{"formula": "TiMo2GaC2", "sg": "#194", "case": "neutral Ga-on-Ti antisite, 48-atom cell, from the pure elements", "xc": "PET-MAD-S 1.6 (machine-learned potential)", "formation energy [eV]": 4.40}
{"formula": "TiNbSi4", "sg": "#12", "case": "(100) slab, 20.4 Å film", "xc": "PBEsol", "work function [eV]": 4.39}
{"formula": "Ta2W3S10", "sg": "#1", "case": "Br substituting for S (site 10 of 10), 1 in 20", "xc": "r2SCAN+D3(BJ)", "lattice constant a [Å]": 3.239, "lattice constant b [Å]": 6.404, "lattice constant c [Å]": 14.14, "mean distance from the doped site to its 3 nearest neighbours [Å]": 2.588, "change in volume per atom [%]": 1.046}
{"formula": "PdSbF6", "sg": "Fm-3m", "case": "(001) surface, 4.2 Å film", "xc": "PBEsol+DMFT", "largest lasting moment of a d shell in the paramagnet [μB]": 0.975, "largest instantaneous moment of a d shell [μB]": 1.010}
{"formula": "SrTeO4", "sg": "C2/c", "case": "(001) surface, 6.2 Å film", "xc": "N12", "calculated band gap [eV]": 1.40}
{"formula": "Mg2NiO3", "sg": "#164", "case": "(11-20) slab, 7.5 Å film", "xc": "HSE06", "net magnetic moment [μB/atom]": 0.33}
{"formula": "half-Heusler HfRuSb", "case": "(110) slab, 17.7 Å film", "xc": "r²SCAN", "work function [eV]": 4.06}
{"formula": "Hf3Ti2Se10", "sg": "#164", "case": "neutral vacancy on the Hf sublattice (site 1 of 2), 45-atom cell", "xc": "r2SCAN+D3(BJ)", "mean outward shift of the defect site's first shell of neighbours [Å]": -0.058, "largest shift of a host atom [Å]": 0.139}
{"formula": "ScHfN2", "sg": "#166", "xc": "LDA", "density of states within about 0.4 eV of the Fermi level [states/eV per atom]": 0.214}
{"formula": "LaRhP", "sg": "I41md", "case": "(110) surface, 5.8 Å film", "xc": "MS-PBEl", "work function [eV]": 3.14}
{"formula": "GeSbTe3", "case": "S substituting for Te (next to 1 Ge and 2 Sb) in a sheet, 8.33% S", "xc": "PBEsol", "remark": "doubtful", "work function [eV]": 5.00}
{"formula": "HfTi3C2N2", "sg": "#99", "case": "(110) slab, 6.5 Å film", "xc": "PBEsol", "surface energy [J/m2]": 1.53}
{"formula": "CsCl-type RuSi", "sg": "#221", "case": "Ag substituting for Ru, 1 in 16", "xc": "r2SCAN+rVV10", "density of states within about 0.4 eV of the Fermi level [states/eV per atom]": 0.251}
{"formula": "NbVO5", "sg": "#11", "case": "(010) slab, 5.5 Å film", "xc": "HSE06", "electron affinity [eV]": 4.42}
{"formula": "cubic HfV2O7", "sg": "#205", "case": "In substituting for Hf, 1 in 4", "xc": "HSE06", "substitution energy [eV]": 9.28}
{"formula": "Ga4AlSb5", "sg": "#82", "xc": "PBEsol", "volume [Å³/atom]": 28.7}